According to HSE06, InGaS2 (P-6m2) has a calculated smallest direct gap of 1.950 eV.